When a surface Ru atom (bonded to 6 Al and 4 Ru, and to 2 C of the adsorbate; 0.2 Å above the adsorbate-free surface's top heavy atom) beside intact adsorbed Mo(CO)6 on pristine RuAl (110) facet (adsorption density 1.00 nm⁻²) is calculated with r2SCAN+rVV10 (remark: at best metastable, as a reacted form is lower), the smallest bond length d(Ru–Al) is 2.58 Å, the longest Ru-Al bond distance is 2.77 Å, the shortest Ru–Ru bond length is 2.93 Å, the max. Ru-Ru bond distance is 3.12 Å, the min. Ru-C bond length (C in adsorbate) is 2.01 Å and the maximum bond length r_max(Ru–C_ads) is 2.39 Å.